First-principles data

Calculations on a free-standing 0.75 nm thick (110) film of TiN (Fm-3m) (5 atomic layers, 300 K, current along [001]) with PBEsol on rescaled r2SCAN geometries (remark: not checked against measurements) yield a ballistic conductance per unit width of 8.05 G₀/nm, a specific ballistic conductance Gb/A of 0.838 ×10¹⁵ S/m², a Sharvin conductance per unit area relative to the bulk value of 0.740 and a fraction of bulk conductivity at the same constant scattering time of 0.476.